Computed values

DFT-r2SCAN predicts that CaRh4Bi12 [Im-3] has a net magnetic moment of 0.00 μB/atom.